Simulation summary

compound; case; theory; ECN(Zr); mean bond length at Zr sites [Å]; ECN(O); mean bond length at O sites [Å]
polar orthorhombic (Pca21) ZrO2; (111) film at +1% biaxial strain; r²SCAN+rVV10; 6.7; 2.152; 3.4; 2.151